crystal	case	functional	remark	result
the gas-phase dissociation LaCl3(C2H4)⁺ → LaCl2(C2H4) + Cl⁺	-	ωB97M-V//ωB97X-D3(BJ)	not checked against measurements	dissociation energy at 0 K 8.23 eV
wurtzite Al0.75Sc0.25N with Ga on 50% of the cation sites	stress-free, one quasi-random Ga24Sc12Al12N48 cell, lowest unconstrained path found for polarization reversal in 48 formula units	r2SCAN+rVV10	-	V‡ per cation site 23.85 Å³; c/a (TS) 1.575; calculated energy band gap (at the transition state) 2.9 eV
amorphous In-Ga oxide (In:Ga = 3:1)	Ga atom (bonded to 4 O; 3.73 Å from the defect) at an O vacancy (charge +2; the missing O was bonded to 2 In and 1 Ga; nearest metals In at 2.5 Å, In at 2.6 Å, Ga at 2.9 Å, Ga at 3.1 Å and In at 3.5 Å)	HSE06 on r2SCAN geometries	such values missed their lab check; a learned potential made the glass; the sign means little, as η is near 1	⁷¹Ga quadrupole coupling C_Q (eQV_zz/h) -7.5 MHz
amorphous In-Ga-Zn-O (In:Ga:Zn = 3:1:2)	In atom (bonded to 5 O; 3.40 Å from the defect) at an O vacancy holding one H (charge +1; as H on metal; the missing O was bonded to 2 In, 1 Ga and 1 Zn; nearest metals Zn at 1.8 Å, In at 2.0 Å, In at 2.1 Å, Ga at 2.8 Å and Ga at 3.5 Å)	DFT-r2SCAN	not checked against measurements; a learned potential made the glass; without the cell's charged background, about 0.2 eV higher per unit of positive charge; with the core hole its sign may differ	initial-state chemical shift of the In 1s binding energy from its mean in the defect-free film 0.25 eV; initial-state In 1s core-level binding energy shift relative to the same atom in the defect-free structure 0.01 eV
amorphous SiO2 with one OH group to six Si, containing one interstitial Mo atom	Fermi level at the middle of the band gap	DFT-r2SCAN	not checked against measurements; the glass is a bond-switching model; no lower charge was tried	charge state with the lowest formation energy 0.00 e
isolated neutral Si–Rb atom pair	lowest-energy electronic solution found, vs. two non-interacting atoms	scalar-relativistic Hartree-Fock	not checked against measurements	pair interaction energy at an interatomic distance of 0.5 Å 1080.3 eV; pair interaction energy at an interatomic distance of 0.6 Å 609.6 eV; pair interaction energy at an interatomic distance of 0.7 Å 369.0 eV; pair interaction energy at an interatomic distance of 0.8 Å 241.0 eV; pair interaction energy at an interatomic distance of 0.9 Å 165.4 eV; pair interaction energy at an interatomic distance of 1 Å 115.9 eV
gallium zinc oxide (amorphous, 1 Ga per 1 Zn)	Zn atom (neighbours O at 1.95, 1.96 and 2.15 Å; H at 1.64 Å; nearest metal Ga at 2.81 Å; 1.64 Å from the defect) at an O vacancy holding one H (charge -1; as H on metal; the missing O was bonded to 2 Ga and 2 Zn; nearest metals Ga at 1.5 Å, Ga at 1.6 Å, Zn at 1.9 Å, Zn at 2.4 Å and Zn at 2.9 Å)	r2SCAN ΔSCF	not checked against measurements; a learned potential made the glass; metals trap two of the electrons, and in HSE06 such forms are almost never as stable as charge +1; without the cell's charged background, about 0.2 eV higher per unit of positive charge	Zn 2p core-level shift (CLS) from the mean Zn binding energy in the pristine film -0.26 eV
a free-standing (110) film of 16 cation layers cut from zinc blende (F-43m) GaN	indexed on a 4.5 × 4.5 × 4.5 Å cell, bare	r2SCAN+rVV10	this method missed its lab check	deviation of the cation interplanar spacing d_7,8 from its bulk value (planes indexed from the surface, averaged over the two film surfaces) -0.1 %; deviation of the cation interplanar spacing d_8,9 from its bulk value (planes indexed from the surface, averaged over the two film surfaces) -0.1 %